HSE gives interstitial Ag in zinc-blende GaSb (F-43m) a r_min(Ag–Ga), charge state q = +1 of 2.72 angstrom.